tetragonal Zr₄CoIrPt₂Cu₄Al₄ [I4̄2m, tetragonal] by vdW-DF-C09 (remark: doubtful: it includes the strain energy of another functional's geometry) -> E_form -0.66 eV per atom
tetragonal copper nickel aluminum telluride (Cu₂NiAlTe₄) [I4̄2m, tetragonal] by DFT-PBEsol -> E_form -0.13 eV per atom
tetragonal vanadium nickel silicide (VNi₆Si) [P4/mmm, tetragonal] by DFT (LDA) -> E_form -0.39 eV per atom
orthorhombic Pd-Au-Cu compound Pd₅AuCu₄ [Amm2, orthorhombic] by DFT-PBEsol -> E_form -0.10 eV per atom
monoclinic iron ruthenium phosphide (FeRu₃P₄) [C2, monoclinic] by DFT-PBEsol -> E_form -0.41 eV per atom
trigonal HfP₂O₆F₂ [P3̄m1, trigonal] by r²SCAN+D3(BJ) -> E_form -3.06 eV per atom
orthorhombic hafnium molybdenum nitride (HfMoN₂) [Pnma, orthorhombic] by rev-vdW-DF2 (remark: doubtful: it includes the strain energy of another functional's geometry) -> E_form -1.40 eV per atom
orthorhombic Co-Cu-Ag-Al compound CoCuAgAl₂ [Cmcm, orthorhombic] by DFT-r2SCAN -> E_form 0.14 eV per atom
NiAgRuCu2Al5 [Cm] by optB86b-vdW (remark: doubtful: it includes the strain energy of another functional's geometry) -> E_form -0.28 eV per atom
Ti4GeSi [P4/mcc] by DFT-r2SCAN -> E_form -0.67 eV per atom
orthorhombic Ca₈BiSbTe₄Br₂ [C222, orthorhombic] by DFT-HSE06 (remark: doubtful: it includes the strain energy of another functional's geometry) -> E_form -1.65 eV per atom
tetragonal Ga₃Al₂As₂Sb₃ [I4̄m2, tetragonal] by MACE-MPA-0 (machine-learned potential) -> E_form -0.24 eV per atom
monoclinic Hg₃TeSe₂ [Pm, monoclinic] by MS-B86bl (remark: doubtful: it includes the strain energy of another functional's geometry) -> E_form -0.18 eV per atom
orthorhombic thallium potassium sulfide (TlKS) [Pnma, orthorhombic] by SCAN -> E_form -0.87 eV per atom
rhombohedral Rh-Co-Ni-Al compound RhCo₂NiAl₄ [R3̄m, rhombohedral] by vdW-DF2 (remark: doubtful: it includes the strain energy of another functional's geometry) -> E_form -0.67 eV per atom
rhombohedral Pb₄SnS₂Se₃ [R3̄m, rhombohedral] by DFT-r2SCAN -> E_form -0.62 eV per atom
tetragonal magnesium mercury zinc selenide (Mg₂HgZnSe₄) [I4̄, tetragonal] by DFT-PBEsol -> E_form -0.82 eV per atom
orthorhombic Pb₃ZnSTe₃ [Amm2, orthorhombic] by DFT-HSE06 -> E_form -0.46 eV per atom
cubic Fe-Co-Sn compound Fe₃CoSn₄ [Im3̄m, cubic] by DFT-PBEsol (remark: not the ground state) -> E_form 0.17 eV per atom
BaSiTe3 [P-1] by vdW-DF2 (remark: doubtful: it includes the strain energy of another functional's geometry) -> E_form -0.70 eV per atom
orthorhombic barium magnesium sulfide (BaMg₂S₃) [Immm, orthorhombic] by optB86b-vdW (remark: doubtful: it includes the strain energy of another functional's geometry) -> E_form -1.84 eV per atom
orthorhombic rubidium hydrogen sulfide [Cmcm, orthorhombic] by r²SCAN+D4 (remark: doubtful: it includes the strain energy of another functional's geometry) -> E_form -0.94 eV per atom [lab value: RbHS (R-3m): formation enthalpy = -62.4 kcal/mol (298 K)]
Ge4SeTe3 [P2/c] by PET-OMat-S (machine-learned potential) -> E_form -0.11 eV per atom
monoclinic SrAgAuSnS₄ [C2, monoclinic] by DFT-HSE06 -> E_form -0.79 eV per atom